Calculated properties

transition-state theory on ωB97M(2)//PBE0-D3(BJ) predicts that the gas-phase reaction Hf(NMe2)4 → HfH(NMe2)3 + MeN=CH2 (remark: not checked against measurements; the saddle lies below the separated products) has a common logarithm of the unimolecular rate coefficient in the high-pressure limit (s⁻¹), 200 °C of -7.0, a common logarithm of the unimolecular rate coefficient in the high-pressure limit (s⁻¹), 300 °C of -3.5 and a common logarithm of the unimolecular rate coefficient in the high-pressure limit (s⁻¹), 400 °C of -1.0.
PBE0-D3(BJ) predicts that the gas-phase reaction As(NEt2)3 + H2O → As(NEt2)2(OH) + HNEt2 (remark: not checked against measurements) has a reaction enthalpy at 298 K of -21.6 kJ mol⁻¹ and a ΔrS(298 K, 1 bar) of 43 J/(mol K).
DFT (PBEsol) gives the band of the umbrella of CH3 bonded to N (mixed with the antisymmetric deformation of CH3 bonded to N; 6 modes per cell) at the reacting site after the step N-H* + Hf(NMe2)4 → N-Hf(NMe2)3* + HNMe2 on AlN(10-10), with one NH2 on each top Al and one H on each top N (0.9 nm² cell) (remark: not checked against measurements; the product may have lower forms; rough, from few k-points) an IR intensity per cell summed over both in-plane directions of 8.6 km/mol.
B3LYP-D4/C-PCM predicts that the first transition state in the aqueous cleavage of the Si-Si bond of SiHF-Si on an edge of a ten-atom cage cut from silicon and capped with H, as on a (100) face (a cluster model of silicon) by OH⁻ (3 further explicit waters, etchant at 1 mol/L, associative path; at this point: Si-O forms and 2 H transfers) has an internuclear distance of the scissile Si–Si bond to the leaving group of 2.346 angstrom, a magnitude of the imaginary frequency ν‡ of 898 cm-1, a length of the forming Si–O bond of 2.667 angstrom and an angle between the incoming and leaving groups at the reaction center of 84 deg.
DFT (r2SCAN) predicts that an O atom (bonded to 3 In; 3.57 Å from the defect) at an O vacancy holding one H (charge -1; as H on metal; the missing O was bonded to 2 In and 1 Ga; nearest metals In at 2.0 Å, In at 2.3 Å, Ga at 2.4 Å, Ga at 3.0 Å and Zn at 3.5 Å) in amorphous oxide with a metal composition of In:Ga:Zn = 3:1:2 (remark: such values missed their lab check; a learned potential made the glass; metals trap two of the electrons, and in HSE06 such forms are almost never as stable as charge +1) has a ¹⁷O quadrupolar coupling constant C_Q of 5.80 MHz and a ηQ of 0.32.
DFT (r2SCAN) gives a substitutional Ir impurity at the Al site in sapphire (aluminum oxide) (net spin 2 μB at charge -2 and 1 μB at charge -3) (remark: one charge is never the lowest (negative U); the spin is unsure; one vibration describes it poorly; such values missed their lab check) a mean number of phonons emitted (Huang–Rhys factor) on relaxing in charge state -2 from the charge -3 geometry of 100, a 1D effective phonon energy ħΩ, charge -2, -2/-3 CCD of 21 meV, a 1D effective phonon energy ħΩ, charge -3, -2/-3 CCD of 30 meV and an emission bandwidth at 0 K for hole capture by a center of charge -3 of 0.57 eV.
transition-state theory on r²SCAN-D4//ωB97M-V predicts that the gas-phase reaction Mo(NMe2)4 + HF → MoF(NMe2)3 + HNMe2 (remark: not checked against measurements; the saddle lies below the separated products; the reactants first form a complex; a lower saddle may have been missed; the barrier from the reactants' complex may be much higher) has a decadic logarithm of the rate per molecule (s⁻¹) at T = 400 °C with 100 Pa of the co-reactant of 6.6.
rev-vdW-DF2 predicts that the reaction Mo((CH3)3CN)2(N(CH3)2)2* → Mo(CH3C(CH2)(CH3)N)((CH3)3CN)(N(CH3)2)2* + H* on Mo(110) precovered with 4.6 NH per nm² (1.75 nm² cell) (remark: this method missed its lab check on clean surfaces' barriers) has an Ea from the adsorbed reactant of 0.76 eV, a saddle-point energy with respect to the gaseous reactant of -2.74 eV and an ETS(covered) − ETS(clean), both relative to the gas phase of 1.18 eV.
LAK on r²SCAN geometries predicts that an O atom (bonded to 1 In, 1 Ga and 2 Zn; 3.66 Å from the defect) at interstitial H (charge -1; as a hydroxyl; nearest metals Ga at 2.5 Å, Zn at 2.7 Å, In at 2.8 Å, Ga at 3.4 Å and Zn at 3.6 Å) in amorphous In-Ga-Zn oxide (In:Ga:Zn = 1:1:4) (remark: such values missed their lab check; a learned potential made the glass; metals trap two of the electrons, and in HSE06 such forms are almost never as stable as charge +1; includes a lasting rearrangement of the glass) has a ¹⁷O quadrupolar coupling constant C_Q of -2.50 MHz.
r²SCAN+rVV10//rev-vdW-DF2 predicts that the reaction Ru(CH2CHCHCH2)(CO)2* → Ru(CO)2* + CH2CHCHCH2* on Ru(0001) (remark: the same calculation in rev-vdW-DF2 missed its lab check; the saddle has no imaginary mode on a rigid slab) has an Ea from the adsorbed reactant of 0.24 eV.
rev-vdW-DF2 predicts that surface-bound Ru(CO)₃ on aluminum-terminated RuAl(100) has a d(Ru_ads–Al_surf), shortest of 2.65 angstrom, a nearest-neighbour distance from adsorbate Ru to surface Ru of 3.07 angstrom, a longest ruthenium-carbon bond length in the adsorbate of 1.92 angstrom and an adsorbate C–O bond length of 1.17 angstrom.
hybrid DFT (HSE06) predicts that Mg interstitial migration in diamond cubic silicon [Fd-3m, no. 227] (path: the lowest for long-range travel, charge +2) has a migration barrier Em of 1.08 eV.